First-principles data

Q: What does rev-vdW-DF2//r2SCAN+rVV10 give for the etch step (*N)3Si(NH2) + HF(g) → (*N)2SiF(NH2) + *NH (HF breaking the Si-N back bond) on (10-10)-oriented β-Si3N4 covered by NH2 and NH species at respective areal densities of 4.5 and 4.5 per nm² (cell area 1.32 nm²) (remark: r2SCAN+rVV10 missed its lab check on barriers; a higher saddle may lie on the way)?
A: The forward barrier from the adsorbed state is 1.60 eV, the saddle-point energy relative to the separated-reactant asymptote is 0.76 eV and the ΔE‡_rev is 1.24 eV.

Q: What does HSE06-D3(BJ)//r2SCAN+rVV10 give for the reaction O-SiH(NMe2)2* + H2O → O-Si(NMe2)2(OH)* + H2 (co-reactant's ligand exchange; following O-H* + SiH(NMe2)3 → O-SiH(NMe2)2* + HNMe2; the grafted Si is bonded to one O of the surface) on (101) face of α-cristobalite (SiO2) bearing 4.9 single silanols (≡Si–OH) per square nanometre (cell area 1.63 nm²) (remark: r2SCAN+rVV10 missed its lab check on barriers; a higher saddle may lie on the way)?
A: The forward barrier from the adsorbed state is 1.77 eV, the saddle-point energy relative to the reactant asymptote is 1.09 eV and the reverse activation energy relative to the adsorbed products is 1.67 eV.

Q: What does r2SCAN+rVV10 give for the etch step (*Si)2SiF2 + Br(g) → (*Si)SiBrF2 + *Si• (Br• breaking the Si-Si back bond; once the site has reacted with 1 F2) on (2×1)-reconstructed Si(100) carrying one F on every dimer atom (1.18 nm² supercell) (remark: this method missed its lab check on barriers; no saddle was found; semilocal DFT tends to lower or remove radicals' barriers; the path was followed in a higher electronic state)?
A: The forward activation energy, relative to the initial state (IS) is 0.00 eV.

Task: estimate the r2SCAN+rVV10 result for the reaction SiH2* → SiH* + H* (decomposition of an adsorbed fragment; the group's H moves to a surface Ge atom that is bonded to its site) bridging neighbouring atoms of two dimers in one row (Ge and Ge) on otherwise clean Ge(001)-2×1, strained by −3.0% in its plane (2.41 nm² cell) (remark: this method missed its lab check on barriers; a state with two lone dangling bonds may have a lower, spin-polarized form).
Answer: activation barrier 1.17 eV and backward reaction barrier 0.69 eV